Calculated properties

| Compound | Space group | Case | Method | Remark | Result |
|---|---|---|---|---|---|
| ordered In0.25Ga0.25Al0.5Sb | P-42m | - | DFT-r2SCAN | - | lowest Γ-point phonon frequency excluding acoustic modes (imaginary reported as negative) 49.07 1/cm |
| Ta3Zr3CN2 | P3m1 | - | PET-OMAD-S (machine-learned potential) | - | lowest Γ-point phonon frequency excluding acoustic modes (imaginary reported as negative) 45.95 1/cm |
| HfZrTiMnAl<sub>3</sub> | P3m1 | - | LDA+SOC | - | magnetic moment 0.2 μ_B/atom |
| LaCoNiAs<sub>2</sub> | F222 | - | DFT-HSE06 | - | magnetic moment 0.4 μ_B/atom |
| LuZrN2 | R-3m | - | rev-vdW-DF2 | - | calculated electronic band gap 0.0 eV |
| Ag2HgGeTe4 | I-42m | +1.5% biaxial strain in the (100) plane, other dimensions held | DFT-PBEsol | - | strain energy 4.215 meV atom⁻¹; average in-plane normal stress (+ tensile, − compressive) 1.390 GPa |
| InAu<sub>2</sub>Sb | R-3m | under uniaxial strain of +2.4% in the [1-100] direction | DFT-HSE06 | without LO-TO splitting | maximum zone-center phonon frequency (no LO-TO splitting) 123 1/cm |
| Ti2PtRuSi2 | Pmn21 | - | MACE-MPA-0 (machine-learned potential) | - | lowest Γ-point phonon frequency excluding acoustic modes (imaginary reported as negative) 89.49 1/cm |